When the reaction Mo((CH3)3CN)2(N(CH3)2)2* → Mo(CH3C(CH2)(CH3)N)((CH3)3CN)(N(CH3)2)2* + H* on Mo(110) is calculated with rev-vdW-DF2, the C-H distance in the transition state (breaking bond) is 1.56 Å, the magnitude of the transition state's imaginary frequency (rigid slab) is 1118 cm-1, the net Bader charge on the adsorbate in the transition state is -1.92 e and the zero-point correction to the forward barrier is -0.18 eV. We ran rev-vdW-DF2 on the step in which adsorbed Ru(CH$_{2}$CHCH$_{2}$) and adsorbed O react to give adsorbed Ru(CH$_{2}$CHCH) and adsorbed OH on Ru(0001) and found that its C-H distance in the transition state (breaking bond) is 1.42 Å, its H-O distance in the transition state (forming bond) is 1.22 Å, its magnitude of the transition state's imaginary frequency (rigid slab) is 1414 cm-1, its net Bader charge on the adsorbate in the transition state is -0.73 e and its zero-point correction to the forward barrier is -0.18 eV. We ran rev-vdW-DF2 on the bond scission of adsorbed CHCHCHCHCHCO that gives CCHCHCHCHCO* and H* on rhodium (111) and found that its C-H distance in the transition state (breaking bond) is 1.58 Å, its magnitude of the transition state's imaginary frequency (rigid slab) is 780 cm-1, its net Bader charge on the adsorbate in the transition state is -0.71 e and its zero-point correction to the forward barrier is -0.13 eV. When the bond scission of adsorbed CH$_{3}$CHNHCH$_{3}$ that gives CH$_{3}$CNHCH$_{3}$* and H* on iridium (111) is calculated with rev-vdW-DF2, the C-H distance in the transition state (breaking bond) is 1.45 Å, the magnitude of the transition state's imaginary frequency (rigid slab) is 608 cm-1, the net Bader charge on the adsorbate in the transition state is 0.03 e and the zero-point correction to the forward barrier is -0.16 eV.